We ran HSE06 on r2SCAN geometries on an In atom (neighbours O at 2.14, 2.17, 2.18, 2.18, 2.19 and 2.29 Å; nearest metal In at 3.22 Å; 3.72 Å from the defect) at interstitial H (charge 0; as H on metal; nearest metals Zn at 1.9 Å, In at 2.7 Å, Ga at 2.9 Å, Ga at 3.2 Å and In at 3.2 Å) in amorphous InGaZnO4 (remark: a learned potential made the glass; the structure isn't a minimum in HSE06; this form is never the stable one in HSE06) and found that its s-projected atomic spin population (PAW sphere) is -0.001 electrons, its l = 1 projected spin population in the atom's PAW augmentation sphere is -0.001 electrons and its spin-up minus spin-down d occupation in the atom's PAW sphere is 0.001 electrons.

We ran DD-r2SCAN on a vanadium dopant on a Si site in α-quartz silicon(IV) oxide (total magnetic moment 0 μB for q = +1 and 1 μB for q = 0) (remark: such values missed their lab check) and found that its photon energy of vertical emission on electron capture at charge +1, if radiative is 5.37 eV, its vertical excitation energy from the defect level to the CBM, initial charge state 0 is 8.13 eV, its E<sub>em</sub> for hole capture at q = 0 (vertical, if radiative) is 2.45 eV and its vertical valence-band-to-defect transition energy, initial charge +1 is 5.21 eV.